DFT results

Crystal & Space group & System & Theory & Remark & Defect formation enthalpy ΔH$_f$ [eV] \\
\hline
LiTi$_3$Se$_6$ & P$\bar{3}$m1, no. 164 & neutral Se monovacancy (VSe) (site 1 of 3), supercell size: 30 atoms, reference: pure elements & PET-OMAD-S (machine-learned potential) & doubtful: it includes the strain energy of another functional's geometry & 2.64 \\
4H-SiC & - & neutral C monovacancy (VC) (site 2 of 2), Si-rich limit, 72-atom supercell & PBEsol & doubtful & 4.04 \\
AlB2-type YB$_2$ & - & neutral Y monovacancy (VY), Y-rich limit, 24-atom supercell & PBEsol & - & 5.05 \\
YSc$_2$Al$_2$N$_5$ & R3m, no. 160 & neutral Al monovacancy (VAl) (site 1 of 2), supercell size: 40 atoms, reference: pure elements & PBEsol & - & 7.81 \\
Mg2Sn2As3 & R3m & neutral Mg vacancy (3-fold site), 28-atom cell, from the pure elements & PBEsol & doubtful: it includes the strain energy of another functional's geometry & 1.34 \\
ordered Mg$_{0.6}$Zn$_{0.4}$O & R$\bar{3}$m, no. 166 & neutral Zn monovacancy (VZn), supercell size: 40 atoms, reference: pure elements & r²SCAN+D3(BJ)-ATM & doubtful: it includes the strain energy of another functional's geometry & 5.57 \\
LaYAl$_6$ & P$\bar{6}$m2, no. 187 & neutral Al monovacancy (VAl) (site 1 of 2), supercell size: 48 atoms, reference: pure elements & PBEsol & - & 1.68 \\
HfTaNb$_2$N$_4$ & P3m1, no. 156 & neutral Ta on the Nb site (TaNb) (site 1 of 2), supercell size: 32 atoms, reference: pure elements & r²SCAN+rVV10 & doubtful: it includes the strain energy of another functional's geometry & 0.20 \\
ordered Ge$_{1.5}$Si$_{1.5}$C & R3m, no. 160 & neutral Ge monovacancy (VGe) (next to 1 C), supercell size: 32 atoms, reference: pure elements & LDA & doubtful: it includes the strain energy of another functional's geometry & 0.12 \\
CaTi$_4$P$_6$O$_{24}$ & R$\bar{3}$, no. 148 & neutral Ti monovacancy (VTi) (site 1 of 2), supercell size: 35 atoms, reference: pure elements & PET-OMat-S (machine-learned potential) & - & 16.50 \\
LaYTa$_2$O$_8$ & C2, no. 5 & neutral Ta monovacancy (VTa) (site 2 of 2), supercell size: 24 atoms, reference: pure elements & r2SCAN & doubtful: it includes the strain energy of another functional's geometry & 14.24 \\
ordered Mg$_{0.2}$Zn$_{0.8}$O & Cm, no. 8 & neutral native O interstitial ($\mathrm{O_{i}}$), supercell size: 30 atoms, reference: pure elements & LDA & doubtful: it includes the strain energy of another functional's geometry & 0.65 \\